First-principles data

Calculations on monoclinic AlBPSb in Pm (biaxially strained by -3% in the (001) plane, cell otherwise fixed) with DFT (PBEsol) yield a strain energy E_s of 19.61 meV per atom and an average of the two in-plane principal stresses (tension taken as positive) of -5.837 GPa.